First-principles data

| Formula | Space group | System | Method | Result |
|---|---|---|---|---|
| ordered Sn0.5Si0.5O2 | F-43m, no. 216 | - | mBJ | average electron effective mass 0.54 m_0 |
| ordered RuGe0.75Si0.25 | R3, no. 146 | - | PET-OMat-S (machine-learned potential) | average volume per atom 14.3 Å³ per atom |
| Ge2BiSb3Te8 | Pm, no. 6 | biaxial ε∥ = -0.75%, (001) plane | rev-vdW-DF2 | a 7.401 Å; unit-cell parameter b 4.262 Å; cell length c 14.15 Å; crystallographic density Dx 6.577 g/cm3; average nearest-neighbor distance 2.976 Å; d_min(Ge–first shell) 2.834 Å |
| CuPt-ordered In0.5Ga0.5P | - | - | AM05 | lowest zone-centre optic mode frequency (negative when imaginary) 64.27 cm^-1 |
| B2NP | R3m, no. 160 | - | GGA-PBE | calculated energy gap 0.20 eV |
| CrTiCN | Cm, no. 8 | biaxial ε∥ = +3%, (001) plane | GGA-PBEsol | maximum first-shell bond length around chromium 2.129 Å; lattice strain perpendicular to the (001) planes -1.689 % |
| Sr2LaRuO6 | R-3 | +3% biaxial strain in the (11-20) plane | GGA-PBEsol | largest single-site spin moment (m_max) 1.991 Bohr magnetons |
| Ta2NbGe3Si3 | C2 | +0.5% uniaxial strain along [100] | GGA-PBEsol | density of states N(E) averaged over approximately EF ± 0.2 eV 0.368 states/eV per atom; E(ε) − E(0) 0.333 meV/atom; uniaxial stress σ (positive in tension) 1.522 GPa |